Calculated properties

When a surface Si atom (bonded to 4 Ni and Si, and to N of the adsorbate; 0.1 Å above the adsorbate-free surface's top heavy atom; one of 3 alike) beside reacted Sn(NMe2)4 (split into C6H18N3Sn (on Ni and Si) and C2H6N (on Si)) on clean NiSi(010) (Pnma setting, b the shortest axis) (adsorbate coverage of 0.44 per nm²) is calculated with r²SCAN on r²SCAN+rVV10 geometries (remark: the thin slab distorts; the surface is metastable, as it has a lower form; other products may be lower), the Bader charge of Si (ground state) is 0.81 e, the Bader charge of Si (with the core hole, counting its charge) is 0.06 e and the range of the initial-state Si 2p3/2 shifts over the like atoms (highest less lowest) is 0.08 eV.
We ran r²SCAN on r²SCAN+rVV10 geometries on a surface Si atom (bonded to F and Si, and to F and Cl of the adsorbate; 0.7 Å below the adsorbate-free surface's top heavy atom) beside reacted ClF3 (split into Cl (on Si) and 3 × F (on Si)) on F–Si(100)(2×1) with one Si–F bond per dimer atom (adsorbate coverage of 0.85 per nm²) (remark: other products may be lower) and found that its Bader charge of Si (ground state) is 2.25 e and its Bader charge of Si (with the core hole, counting its charge) is 1.95 e.
When Ga on Si's site next to O on C's site in 4H-SiC in P63mc (4H polytype, charge -1, on the C site with 4 Si at 1.89 Å and the Si site with 4 C at 1.89 to 1.90 Å) is calculated with r2SCAN, the Bader charge of Si (mean over 2 atoms 2.3 Å from the defect's centre) is 2.88 e, the Bader charge of C (one atom 2.3 Å from the defect's centre) is -2.55 e, the Bader charge of Si (one atom 2.4 Å from the defect's centre) is 1.87 e, the Bader charge of C (mean over 2 atoms 2.7 Å from the defect's centre) is -2.55 e, the Bader charge of C (one atom 3.0 Å from the defect's centre) is -2.79 e and the Bader charge of C (one atom 3.1 Å from the defect's centre) is -2.79 e.
We ran r²SCAN on r²SCAN+rVV10 geometries on a Si atom (in C4H13N2Si; bonded to H and 2 N, and to O of the surface) of the adsorbed product of the step SiH(NMe2)3 → SiH(NMe2)2* + NMe2* on bare monoclinic HfO2(-111) (coverage 0.76 per nm²) (remark: the product may have lower forms) and found that its Bader charge of Si (ground state) is 2.97 e, its Bader charge of Si (with the core hole, counting its charge) is 2.70 e and its adsorbate's gain of Bader electrons with the core hole (which overstates the charge transfer) is 0.32.
When a surface Si atom (bonded to 3 N, and to O of the adsorbate; 0.3 Å above the adsorbate-free surface's top heavy atom; one of 2 alike) beside reacted acetic acid (split into C2H3O2 (on Si) and H (on N)) on adsorbate-free β-Si3N4(10-10) (adsorbate coverage of 0.76 per nm²) is calculated with r²SCAN on r²SCAN+rVV10 geometries (remark: other products may be lower), the Bader charge of Si (ground state) is 3.11 e, the Bader charge of Si (with the core hole, counting its charge) is 3.14 e and the range of the initial-state Si 2p3/2 shifts over the like atoms (highest less lowest) is 0.10 eV.
When a surface Si atom (bonded to H, Si and 4 Ti, and to Al of the adsorbate; 0.1 Å above the adsorbate-free surface's top heavy atom) beside reacted AlHMe2 (split into C2H6Al (on Si and Ti) and H (on Si and Ti)) on clean (001)-oriented C54 TiSi2 surface (adsorbate coverage of 0.64 per nm²) is calculated with r²SCAN on r²SCAN+rVV10 geometries (remark: the thin slab distorts; the surface is metastable, as it has a lower form; other products may be lower), the Bader charge of Si (ground state) is -0.44 e and the Bader charge of Si (with the core hole, counting its charge) is -0.99 e.
When Si on N's site at the coherent twin boundary through the cations on (111) in HfN (hafnium nitride) in Fm-3m is calculated with r2SCAN, the Bader charge of Si (on the site nearest the fault plane) is -1.76 e, the distance from Si to its nearest atom (on the site nearest the fault plane) is 2.411 Å, the Bader charge of Si (far from the fault) is -1.82 e, the distance from Si to its nearest atom (far from the fault) is 2.401 Å and the relaxation volume (far from the fault) is 13.6 Å³.
We ran r2SCAN on Sr substituting for Zr paired with Si substituting for Zr in monoclinic ZrO2 in P21/c (charge -2, atom: Si with 4 O at 1.61 to 1.69 Å, part of the defect) and found that its Bader charge of Si (ground state) is 3.16 e.
When N substituting for O paired with F substituting for O in zircon-type ZrSiO4 (charge 0, atom: Si with 2 O at 1.61 Å, 1 N at 1.62 Å and 1 F at 1.71 Å, 1.6 Å from the defect) is calculated with r2SCAN, the Bader charge of Si (ground state) is 3.14 e and the change in the Bader charge of Si (from the perfect crystal) is -0.05 e.